Calculated properties

Y₃Cu₂ (Cmmm) | r2SCAN meta-GGA | shear modulus of elasticity 20.9 GPa | Young modulus 56.0 GPa | negative ratio of transverse to axial strain 0.34 | density ρ 5.41 g/cm³ | bulk modulus B 58.8 GPa | universal anisotropy 0.81
La2Mg4NiAg (Amm2) | r2SCAN meta-GGA | shear modulus of elasticity 25.0 GPa | Young modulus 64.3 GPa | negative ratio of transverse to axial strain 0.28 | density ρ 4.70 g/cm³ | bulk modulus B 49.5 GPa | universal anisotropy 1.1
La₂AuAl₃ (P6₃/mmc) | r2SCAN meta-GGA | shear modulus of elasticity 45.7 GPa | Young modulus 115 GPa | negative ratio of transverse to axial strain 0.26 | density ρ 7.02 g/cm³ | bulk modulus B 80.3 GPa | universal anisotropy 0.03
Th₃PN₃ (R3̄) | r2SCAN meta-GGA | shear modulus of elasticity 51.7 GPa | Young modulus 134 GPa | negative ratio of transverse to axial strain 0.29 | density ρ 8.62 g/cm³ | bulk modulus B 106 GPa | universal anisotropy 0.27
α-beryllium hydride | r2SCAN meta-GGA | shear modulus of elasticity 26.4 GPa | Young modulus 59.7 GPa | negative ratio of transverse to axial strain 0.13 | density ρ 0.78 g/cm³ | bulk modulus B 25.8 GPa | universal anisotropy 0.75; vs expt.: BeH2 (amorphous): density = 0.65 g/cm³ (298 K)
C6H20FeN14O8 (P-1) | r2SCAN+rVV10 | shear modulus of elasticity 9.4 GPa | Young modulus 24.9 GPa | negative ratio of transverse to axial strain 0.33 | density ρ 1.77 g/cm³ | bulk modulus B 18.1 GPa | universal anisotropy 5.5
RuIrZnSn (F4̄3m) | r2SCAN meta-GGA | shear modulus of elasticity 98.3 GPa | Young modulus 256 GPa | negative ratio of transverse to axial strain 0.30 | density ρ 13.2 g/cm³ | bulk modulus B 217 GPa | universal anisotropy 0.07
Mg₄CuGa (I422) | r2SCAN meta-GGA | shear modulus of elasticity 20.5 GPa | Young modulus 55.0 GPa | negative ratio of transverse to axial strain 0.34 | density ρ 3.38 g/cm³ | bulk modulus B 56.8 GPa | universal anisotropy 2.6
SrNb8O14 (Pbam) | r2SCAN meta-GGA | shear modulus of elasticity 108 GPa | Young modulus 272 GPa | negative ratio of transverse to axial strain 0.26 | density ρ 6.19 g/cm³ | bulk modulus B 186 GPa | universal anisotropy 0.41
Ca₂Rh₃AlSi₄ (P4̄m2) | r2SCAN meta-GGA | shear modulus of elasticity 39.3 GPa | Young modulus 107 GPa | negative ratio of transverse to axial strain 0.36 | density ρ 5.18 g/cm³ | bulk modulus B 123 GPa | universal anisotropy 0.38
AgSeF₆ (Fm3̄m) | r2SCAN meta-GGA | shear modulus of elasticity 13.0 GPa | Young modulus 35.9 GPa | negative ratio of transverse to axial strain 0.38 | density ρ 3.51 g/cm³ | bulk modulus B 50.5 GPa | universal anisotropy 10
Hf₃Ru₂Zn (P4/mmm) | r2SCAN meta-GGA | shear modulus of elasticity 91.6 GPa | Young modulus 234 GPa | negative ratio of transverse to axial strain 0.28 | density ρ 13 g/cm³ | bulk modulus B 173 GPa | universal anisotropy 0.11
Ge₂Sb₂Se₅ (P3̄m1) | r2SCAN+rVV10 | shear modulus of elasticity 20.9 GPa | Young modulus 51.8 GPa | negative ratio of transverse to axial strain 0.24 | density ρ 5.69 g/cm³ | bulk modulus B 28.9 GPa | universal anisotropy 2.0
BaSr₂Ga₂Al₃ (P6₃/mmc) | r2SCAN meta-GGA | shear modulus of elasticity 31.8 GPa | Young modulus 76.9 GPa | negative ratio of transverse to axial strain 0.21 | density ρ 4.23 g/cm³ | bulk modulus B 44.0 GPa | universal anisotropy 0.01
SrMn₂Sb₂ (P3̄m1) | r2SCAN+rVV10 | shear modulus of elasticity 27.4 GPa | Young modulus 68.7 GPa | negative ratio of transverse to axial strain 0.25 | density ρ 5.27 g/cm³ | bulk modulus B 46.3 GPa | universal anisotropy 0.52
LiGaSi₂O₆ clinopyroxene (C2/c) | r2SCAN meta-GGA | shear modulus of elasticity 70.1 GPa | Young modulus 178 GPa | negative ratio of transverse to axial strain 0.27 | density ρ 3.74 g/cm³ | bulk modulus B 126 GPa | universal anisotropy 0.56